First-principles data

According to M11, a neutral Pb interstitial in MgPb2S2Se (I4/mmm) (30-atom cell) has a calculated gap between filled and empty levels of 4.653 eV.

According to DFT (PBEsol), CoBiAsO₅ (P-1, No. 2) has a calculated gap between filled and empty levels of 0.171 eV.

At the HSE06 hybrid DFT level, the Ag_Cd defect in chalcopyrite cadmium tin arsenide (site fraction 1/8) shows a calculated gap between filled and empty levels of 0.000 eV.

At the r2SCAN meta-GGA level, Ni substituting for Al in Ga3AlSb4 (Pm) (1 in 4) (remark: doubtful: the moment doesn't fit the electron count, so bands are partly filled on this k-mesh) shows a calculated gap between filled and empty levels of 0.000 eV.

At the HSE06 hybrid DFT level, the V_Ge× defect (site 1 of 2) in GeSi₅ (R3, No. 146) (cell size N_atoms = 48) shows a calculated gap between filled and empty levels of 0.000 eV, a net spin moment of the cell of 2 μB and a largest spin moment on one atom of 0.276 μB.

According to DFT (PBEsol), Ru substituting for Al in AgAlO2 (P63/mmc) (1 in 8) has a calculated gap between filled and empty levels of 0.000 eV.

According to HSE06+D3(BJ), the P_Te defect (site 3 of 4) in TaTe₄I (P-1, No. 2) (doped with 6.25% phosphorus) has a calculated gap between filled and empty levels of 0.000 eV.

At the HSE06 hybrid DFT level, the Na_Sr× defect in NaSr₂RuO₆ (P2₁/c, No. 14) (cell size N_atoms = 40) shows a calculated gap between filled and empty levels of 0.498 eV, a net spin moment of the cell of 3 μB and a largest spin moment on one atom of 0.542 μB.

At the r²SCAN+D3(BJ) level, the Al_Sn defect (site 1 of 2) in Sn₂GeSSe₅ (P3m1, No. 156) (site fraction 1/8) shows a calculated gap between filled and empty levels of 0.000 eV.

According to BEEF-vdW, the Al_Pb defect (next to 6 Te) in Pb₃Sn₃SeTe₅ (P2/m, No. 10) (site fraction 1/6) has a calculated gap between filled and empty levels of 0.000 eV.

At the WC level, the Se_Bi defect in SrAuBi (P6₃/mmc, No. 194) (site fraction 1/8) shows a calculated gap between filled and empty levels of 0.000 eV.

According to rev-vdW-DF2, Ti4AlN3 (P63/mmc) has a calculated gap between filled and empty levels of 0.000 eV.

According to DD-RSH-CAM, the Cu_Hg defect in BaPbHgO₂Br₂ (Cm, No. 8) (site fraction 1/4) has a calculated gap between filled and empty levels of 4.572 eV, a net spin moment of the cell of 1 μB and a largest spin moment on one atom of 0.861 μB.

According to DFT (PBEsol), Cr substituting for Ta in TaTe4 (Cccm) (1 in 8) (remark: doubtful: the moment doesn't fit the electron count, so bands are partly filled on this k-mesh) has a calculated gap between filled and empty levels of 0.000 eV.

According to HSE06 hybrid DFT, the Cr_Mg× defect in Mg₂Cr₃GaS₈ (R-3m, No. 166) (cell size N_atoms = 28) (remark: not the ground state) has a calculated gap between filled and empty levels of 0.000 eV, a net spin moment of the cell of 22 μB and a largest spin moment on one atom of 3.665 μB.

At the DSH level, the V_Sr× defect in BaSrBiAt (R3m, No. 160) (cell size N_atoms = 28) shows a calculated gap between filled and empty levels of 1.064 eV, a net spin moment of the cell of 2 μB and a largest spin moment on one atom of 0.259 μB.

At the revTPSS level, Sb substituting for S (site 2 of 5) in Zr3Ti2S10 (P-1) (1 in 20) shows a calculated gap between filled and empty levels of 0.000 eV.

According to HSE06 hybrid DFT, the Cd_Si defect (site 3 of 3) in moissanite-6H (silicon carbide) (site fraction 1/24) has a calculated gap between filled and empty levels of 0.000 eV.

According to r²SCAN-L, In2NP (Cm) has a calculated gap between filled and empty levels of 0.000 eV.

At the vdW-DF2 level, a neutral Cu vacancy (site 1 of 2) in Cu3VS4 (I-42m) (32-atom cell) shows a calculated gap between filled and empty levels of 0.000 eV.

At the HSE06 hybrid DFT level, Y2VO5 (C2/c) shows a calculated gap between filled and empty levels of 2.779 eV and a largest spin moment on one atom of 0.769 μB.

At the rMS-RPBEl level, the Bi_Te defect (site 3 of 3) in Hg₅SSeTe₃ (Cm, No. 8) (site fraction 1/9) shows a calculated gap between filled and empty levels of 0.000 eV.

At the HSE06 hybrid DFT level, the V_Sn× defect (site 3 of 6) in ordered Sn₀.₆Ge₀.₂Si₀.₂ (Cm, No. 8) (cell size N_atoms = 30) shows a calculated gap between filled and empty levels of 0.000 eV.

At the r²SCAN50 level, the Lu_Y defect in Y₆IrO₁₂ (R-3, No. 148) (site fraction 1/12) shows a calculated gap between filled and empty levels of 5.681 eV, a net spin moment of the cell of 6 μB and a largest spin moment on one atom of 1.445 μB.

According to HSE06 hybrid DFT, a neutral O vacancy in FeOBr (P2/c) (24-atom cell) has a calculated gap between filled and empty levels of 1.098 eV, a net spin moment of the cell of 0.000 μB and a largest spin moment on one atom of 4.040 μB.

At the optB88-vdW level, the Sn_Ge defect in La₆SiGe₂Se₃ (P-1, No. 2) (site fraction 1/6) shows a calculated gap between filled and empty levels of 0.000 eV.

According to HSE06 hybrid DFT, the V_H× defect (site 1 of 2) in GeSH₂ (Cm, No. 8) (cell size N_atoms = 36) has a calculated gap between filled and empty levels of 1.075 eV, a net spin moment of the cell of 1 μB and a largest spin moment on one atom of 0.247 μB.

According to DFT (PBEsol), the V_Al× defect (site 1 of 2) in In₂AlN₃ (P3m1, No. 156) (cell size N_atoms = 36) (remark: doubtful: the moment doesn't fit the electron count, so bands are partly filled on this k-mesh) has a calculated gap between filled and empty levels of 0.000 eV.

At the N12 level, a neutral Se-on-Ge antisite (site 6 of 6) in Ge6SSe4Te (P3m1) (48-atom cell) (remark: doubtful: the moment doesn't fit the electron count, so bands are partly filled on this k-mesh) shows a calculated gap between filled and empty levels of 0.000 eV.

At the DFT (PBEsol) level, chalcopyrite zinc germanium arsenide shows a calculated gap between filled and empty levels of 0.163 eV.

According to GAM, the H_O defect in antiperovskite Ba₃SnO (site fraction 1/8) has a calculated gap between filled and empty levels of 0.000 eV.

At the DD-r²SCANH level, the V_Rb× defect (site 2 of 2) in rubidium magnesium chloride (P6₃/mmc, No. 194) (cell size N_atoms = 40) (remark: doubtful: the k-mesh, or the interpolation on it, may be too coarse) shows a calculated gap between filled and empty levels of 0.759 eV.